First-principles data

Formula, Space group, Method, Theoretical smallest direct gap [eV], Hole mass (harmonic mean over directions) [m_e]
K4Na2SbBi, P-6m2, HSE06, 0.592, 0.413